First-principles data

At the PBE0-D3(BJ)//ωB97X-D3(BJ) level, the gas-phase reaction PtHF5 + H2 → PtH2F4 + HF (remark: the same calculation in ωB97M-V missed its lab check on activation energies; DFT didn't confirm the whole path; a species has a lower, rearranged form; strong spin-orbit coupling is left out) shows an enthalpy of the transition state at 298 K relative to the separated reactants for step 2 of 2 on the triplet pathway of -119.9 kJ/mol.